calcium rhodium arsenide Ca₂Rh₃As (R3̄m, No. 166), +0.5% (0001) biaxial strain / PET-OMAD-S (machine-learned potential) / volume: 17 Å³ per atom